Simulation summary

When a surface C atom (bonded to 4 C; 1.7 Å below the surface's top heavy atom; one of 8 alike) of bare diamond(100), with symmetric dimers (2×1) is calculated with PBEsol ΔSCF on r2SCAN+rVV10 geometries, the C 1s XPS binding energy on the vacuum scale with single-line experimental calibration is 290.66 eV.
We ran transition-state theory on rev-vdW-DF2//r2SCAN+rVV10 on tricarbonyl(trimethylenemethane)ruthenium adsorbed on a full inhibitor layer of (dimethylamino)trimethylsilane (bound by SiMe3(NMe2) + H* → SiC3H9* + C2H7N; 3.4 per nm²), less one molecule per cell, on amorphous InGaZnO4 with 6.9 OH per nm² (1.16 nm² cell, gas at 10 Pa) (remark: not checked against measurements; one patch of a glass that a learned potential made; the slab has a lower form; with estimated vibrations) and found that its common logarithm of the fraction of sites occupied by the intact molecule at equilibrium at 250 °C, disregarding reactions is -9.9.
When aluminum(III) oxide [R-3c] (corundum-type, hydrostatic tensile loading) is calculated with r²SCAN (remark: past the first instability in r2SCAN; on a coarse k-mesh that may miss the band edges), the E_g at the highest stress reached with r2SCAN is 3.38 eV.
We ran scalar-relativistic Hartree-Fock on the Na–Ar pair (neutral atoms, isolated) (lowest state identified, spin-unrestricted SCF) (remark: unlike r2SCAN's) and found that its net number of unpaired spins at a separation of 0.3 Å is 3.
We ran B2GP-PLYP-D3(BJ)//ωB97X-D3(BJ) on the gas-phase dissociative ionization e⁻ + ZnCl(acac) → Zn(acac) + Cl⁺ + 2 e⁻ (acac: acetylacetonato) (remark: not checked against measurements) and found that its thermodynamic threshold (T = 0 K) is 17.43 eV.
We ran RPBE on a cluster of 4 Au atoms on the clean (100) surface of distorted cubic TaN (lowest-energy structure found, unreacted with the surface) (remark: the same calculation in r2SCAN+rVV10 missed its lab check; the thin slab's layers came apart, and that gain counts as binding; a larger cell may hold a lower, longer shape; a soft, vacancy-free slab, unlike the real crystal) and found that its energy gain per atom on clustering of isolated adatoms (positive if clustering is favourable) is 0.13 eV, its dissociation energy for loss of one atom as an isolated adatom is 0.31 eV, its energy per atom relative to the bulk metal is -0.02 eV, its E_b = (E_slab + n E_atom − E_cluster/slab)/n is 2.47 eV and its energy cost of dividing into two surface-bound clusters with 2 and 2 atoms is 0.36 eV.
We ran ωB97M(2)//PBE0-D3(BJ) on the gas-phase reaction Ru(Me-amd)2(CO)2 → Ru(Me-amd)2(CO) + CO (Me-amd: N,N'-dimethylacetamidinato) (remark: this method missed its lab check) and found that its bond dissociation enthalpy at 298 K is 181.0 kJ mol⁻¹.
We ran optB88-vdW//rev-vdW-DF2 on the surface reaction HI* + O* → OH* + I* on the Al/Ni-terminated NiAl(110) surface (remark: the same calculation in rev-vdW-DF2 missed its lab check; no saddle, as the path falls straight to the products; the top lies below the separated reactants or products) and found that its ΔE_max of the proposed path vs. separately adsorbed reactants is -0.02 eV.
We ran binary-encounter-Bethe (BEB) theory on Hartree-Fock orbitals with an ωB97M-V threshold on gaseous Ag(PMe3) (name: (trimethylphosphine)silver) (remark: not checked against measurements; Hartree-Fock's electronic state may differ from DFT's) and found that its maximum total EI cross section is 17.5 Å² and its electron energy E_max at peak ionization cross section is 70 eV.
We ran r2SCAN+rVV10 on one W atom on free-standing monolayer h-BN with a single B vacancy (remark: not checked against measurements; assumes that the spin changes freely; leaving the opening costs more) and found that its trans-sheet penetration energy barrier measured from the as-landed position is 1.48 eV.
When the reaction [SiF3(OH)2]⁻ + H2O ⇌ [SiF3(OH)3]²⁻ + H⁺ in aqueous solution is calculated with LC-ωPBE-D3(BJ)/SMD//B3LYP-D4 with no outer waters and a literature proton hydration energy (remark: the same calculation in ωB97M-V/SMD missed its lab check; the method's mean absolute error on like measurements is 4.1 log units), the acidity constant pK_a at 25 °C is 22.9.
We ran rev-vdW-DF2 on the bond scission of adsorbed CH3C(CH)NH2 that gives CH3C(C)NH2* and H* on rhodium (111) and found that its C-H separation at the saddle point for the dissociating bond is 1.56 Å, its absolute value of the transition-state imaginary frequency, frozen slab is 797 cm⁻¹, its Bader charge on the adsorbate in the transition state (net) is -0.17 e and its E_ZPE(TS) − E_ZPE(IS) is -0.13 eV.
When Mo(CO)6 on Mo(110) precovered with 0.5 ML O in threefold hollow sites, (2×1) cell (not dissociated, surface concentration 0.89E14 cm-2) is calculated with vdW-DF2 (remark: at best metastable, as a reacted form is lower in r2SCAN+rVV10), the shortest interfacial C-Mo bond, adsorbate C to substrate Mo is 2.15 Å.
We ran r2SCAN + T-matrix and Boltzmann transport on the point defect B_i in 4H-carborundum [P63mc] (polytype 4H, defect charge +1, defect conc. 1E20/cm3, temp. 300 K, RTA, excl. free-carrier scattering) (remark: this method missed its lab check on dopants that give free carriers; the defect's scattering is probably a little low) and found that its cut-off frequency below which phonon modes account for 50% of the lattice heat conduction is 3.6 THz and its MFP at the 50% point of the phonon thermal conductivity accumulation function is 1100 nm.
We ran HSE06 on r2SCAN geometries on a Zn atom (bonded to 4 O; 3.78 Å from the defect) at interstitial H (charge -1; as H on metal; nearest metals Zn at 1.7 Å, Zn at 1.8 Å, Zn at 2.6 Å, Zn at 3.3 Å and Zn at 3.3 Å) in amorphous GaZnO_x (Ga/Zn = 1/5) (remark: such values missed their lab check; a learned potential made the glass; usually not the lowest form at this charge) and found that its C_Q(⁶⁷Zn) is 22.0 MHz.
We ran HISS on interstitial H in amorphous In-Ga-Zn-O with an In:Ga:Zn atomic ratio of 1:1:4 (remark: a learned potential made the glass; not checked against measurements; in r2SCAN it would probably ionise first at some sites) and found that its standard deviation of the easiest single hop's barrier height over sites, for H hopping from metal to metal in charge state -1 is 0.37 eV.
We ran LAK on r2SCAN geometries on an In atom (bonded to 6 O; 3.68 Å from the defect) at an O vacancy holding one H (charge -1; as H on metal; the missing O was bonded to 2 In and 1 Ga; nearest metals In at 1.8 Å, In at 2.1 Å, Ga at 2.1 Å, In at 3.7 Å and Ga at 3.7 Å) in amorphous InGaO_x (In/Ga = 1/1) (remark: such values missed their lab check, which had only other elements; a learned potential made the glass; metals trap two of the electrons, and in HSE06 such forms are almost never as stable as charge +1) and found that its indium-115 quadrupolar coupling C_Q is -150 MHz.
When the ligand transfer O* + COF2 → O-COF* + F*, which hands F to a top Mo atom (originally bonded to 6 O) on bare α-MoO3(010) (1.29 nm² cell) is calculated with r2SCAN+rVV10 (remark: the slab may be too thin), the zero-point correction to the activation barrier from the adsorbed state is -0.03 eV, the ZPE correction to the transition-state energy (vs. separated reactants) is -0.01 eV, the zero-point vibrational energy correction to the adsorption energy before reaction is 0.03 eV and the zero-point correction to ΔE_r, infinitely separated reactants to product is 0.04 eV.
When the reaction CHCHCHCCHCO* + O* → CCHCHCCHCO* + OH* on Ir(111) is calculated with harmonic transition-state theory on rev-vdW-DF2 (remark: this method missed its lab check on barriers), the log10 of the forward rate constant in s⁻¹ at 200 °C, per site at unit coverages is -2.7, the log10 of the forward rate constant in s⁻¹ at 300 °C, per site at unit coverages is 0.2, the log10 of the forward rate constant in s⁻¹ at 400 °C, per site at unit coverages is 2.3 and the 300 °C reverse rate constant per site at unit coverages, log10(k/s⁻¹) is 1.8.
We ran harmonic transition-state theory on rev-vdW-DF2 on the reaction CH3CH2CHC* → CH3CHCHC* + H* on Ni/Si-terminated NiSi(010) (axes b < a < c) (remark: this method missed its lab check on barriers) and found that its log10 of the forward rate constant in s⁻¹ at 200 °C is 6.4, its log10 of the forward rate constant in s⁻¹ at 300 °C is 7.6, its log10 of the forward rate constant in s⁻¹ at 400 °C is 8.5 and its 300 °C reverse rate constant per site at unit coverages, log10(k/s⁻¹) is 5.2.
We ran HSE06 on r2SCAN+rVV10 geometries on an unsupported (010) nanosheet comprising 5 cationic layers of m-ZrO2 (P21/c) (no adsorbates) (remark: not checked against measurements; it may have no barrier to the lower form; only metastable) and found that its surface energy per unit area (mean of both faces) is 1.6 J m-2, its excess energy over the monoclinic bulk crystal (space group P21/c) is 545.7 meV per cation and its unsigned vacuum potential jump ΔV_vac between opposite faces is 0.13 eV.
We ran r2SCAN+rVV10 on one H2 molecule in glassy HfSiO4 (guest stationary in the most stable position of one cell, its centre 2.56 Å from the nearest atom of the empty glass, nearest guest–host pair H–O at 2.45 Å) (remark: a learned potential made the glass) and found that its harmonic vibrational frequency of the guest's highest mode with the glass atoms frozen is 4180 cm⁻¹, its 2nd highest harmonic frequency of the guest (host atoms fixed) is 740 cm⁻¹, its 3rd highest guest harmonic frequency in the frozen-host approximation is 410 cm⁻¹, its harmonic vibrational frequency of the guest's 4th highest mode with the glass atoms frozen is 390 cm⁻¹, its harmonic vibrational frequency of the guest's 5th highest mode with the glass atoms frozen is 320 cm⁻¹ and its harmonic vibrational frequency of the guest's 6th highest mode with the glass atoms frozen is 280 cm⁻¹.
When Si-N bond breaking by aqueous N(CH3)4⁺/OH⁻ etchant in the Si nitride model cluster Si(NH2)3-NHSiH3 (3 additional explicit water molecules, 1 M preassociated etchant, associative pathway) is calculated with PBE0-D3(BJ)/SMD//B3LYP-D4 (remark: this method missed its lab check; ωB97M-V's Si-N barriers are far below those from measured etch rates), the ΔG‡ at 25 °C (maximum rise in G from the reactants or any prior minimum) is 71.4 kJ mol⁻¹ and the log₁₀(k_TST/s⁻¹) per bond (25 °C, [preassociated etchant] = 1 M) is 0.3.
We ran ωB97M-V//ωB97X-D3(BJ) on the gas-phase dissociation AlHMeCl⁻ → AlHMe + Cl⁻ (remark: not checked against measurements) and found that its 0 K dissociation energy is 2.04 eV.
We ran HSE06 ΔSCF on r2SCAN+rVV10 geometries on a Hf atom (in C11H13Hf; bonded to 11 C, and to Cl of the surface) of reacted HfCp2Me2 (split into C11H13ClHf (with Cl from the slab, with no bond to the surface) and CH3 (on Si)) on Si(100)-(2×1) with two Cl atoms per dimer, one at each end (adsorbed at an areal density of 0.85/nm²) (remark: its lab check passed, but had no case like this; its calibration, in a metal, may not carry over; other products may be lower; less sure for a transition metal in a compound) and found that its Hf 4f7/2 binding energy (referenced to the vacuum level of the adsorbate-free surface, calibrated to one measured line) is 20.82 eV.
When the gas-phase reaction Si(CH3)3(OCH(CH2N(CH3)2)(CH3)) → CH3N(CH3)CH2C(CH3)O + SiH(CH3)3 is calculated with PBE0-D3(BJ) (remark: not checked against measurements), the reaction enthalpy at 298 K is 160.1 kJ mol⁻¹ and the ΔS_rxn (298 K, 1 bar) is 188 J/(mol K).
When an O atom (bonded to 3 Ga; 2.42 Å from the defect) at interstitial H (charge -1; as H on metal; nearest metals Ga at 1.7 Å, Ga at 2.0 Å, Ga at 2.2 Å, Ga at 2.7 Å and Ga at 2.9 Å) in amorphous GaZnO_x (Ga/Zn = 5/1) is calculated with r²SCAN (remark: not checked against measurements; a learned potential made the glass; usually not the lowest form at this charge; without the cell's charged background, about 0.2 eV higher per unit of positive charge; with the core hole its sign may differ), the O 1s XPS binding energy shift (initial-state approximation) referenced to the mean of all O sites in the defect-free film is -0.71 eV and the O 1s binding energy shift in the initial-state approximation, relative to the same atom without the defect is -0.29 eV.
When a vacancy of Ga in β-Ga2O3 [C2/m] (on the Ga site with 4 O neighbours at a mean 1.84 Å, net spin 1 μB at charge -2 and 0 μB at charge -3, in a metastable form at charge -3) is calculated with r²SCAN (remark: one charge is never the lowest (negative U); such values missed their lab check), the lattice relaxation energy in charge state -2, starting from the relaxed structure of charge state -3 is 0.81 eV, the S (q = -2, from the q = -3 geometry) is 19, the 1D effective phonon energy ħΩ, charge -2, -2/-3 CCD is 34 meV, the lattice relaxation energy in charge state -3, starting from the relaxed structure of charge state -2 is 1.16 eV, the S (q = -3, from the q = -2 geometry) is 26 and the 1D effective phonon energy ħΩ, charge -3, -2/-3 CCD is 39 meV.
We ran r2SCAN+rVV10 on monoclinic (P21/c) ZrO2 with La on 12.5% of the cation sites, Ge on 6.25% of the cation sites and compensating vacancies on 3.12% of the O sites (stress-free, one quasi-random Zr26La4Ge2O62 cell) (remark: not checked against measurements) and found that its one third of the trace of the optical dielectric tensor is 4.77.
When an N atom (in CH3N; bonded to C, and to 3 Ru of the surface) of the adsorbed product of the step NMe2* → NMe* + CH3* (earlier: NMe2 is adsorbed alone) on clean (0001) surface of ruthenium (adsorbed at an areal density of 0.99/nm²) is calculated with r2SCAN ΔSCF on r2SCAN+rVV10 geometries (remark: not checked against measurements; the product may have lower forms), the core-level N 1s binding-energy shift (relative to N bonded to H and 2 C in gaseous HNMe2, after adding the adsorbate-free surface's work function) is -2.05 eV, the initial-state part of the N 1s shift (relative to N bonded to H and 2 C in gaseous HNMe2, after adding the adsorbate-free surface's work function) is 2.59 eV and the final-state (screening) part of the N 1s shift (relative to N bonded to H and 2 C in gaseous HNMe2, after adding the adsorbate-free surface's work function) is -4.64 eV.
When an isolated Ru adatom on strained Cu(100) (in-plane ε_xx = ε_yy = −1.5%) is calculated with transition-state theory on PBEsol with r2SCAN+rVV10's prefactor (remark: not checked against measurements), the jump rate per path along the easiest diffusion direction at 25 °C is 0.0041 s⁻¹, the jump rate per path along the easiest diffusion direction at 100 °C is 4.2 s⁻¹, the jump rate per path along the easiest diffusion direction at 250 °C is 11000 s⁻¹ and the jump rate per path along the easiest diffusion direction at 400 °C is 900000 s⁻¹.
When SiICH3* → CH3* + SiI* on Si-terminated PtSi(011) (lattice parameters b < a < c) is calculated with rev-vdW-DF2 (remark: not checked against measurements), the ΔE_r (each adsorbed species calculated separately) is -0.49 eV.